Computed values

- a-SiCN:H with 39 at.% H (modeled as Si36N22C28H54), reaction Si-N + HBr → Si-Br + H-N of one molecule with one Si-N bond, at one 1.77 Å bond picked as typical, with the attacked Si bonded to 1 N and 3 C, and the leaving N to 3 Si at angles of 113° and 119° to the bond, with the molecule beside it, before it reacts: r²SCAN+rVV10 (remark: the glass is a bond-switching model; the molecule is no longer intact at the start) distance from the attacked Si to the leaving N 1.90 Å, distance from the attacked Si to the molecule's Br 4.24 Å, distance from the molecule's Br to the transferred H 2.56 Å, distance from the leaving N to the transferred H 1.06 Å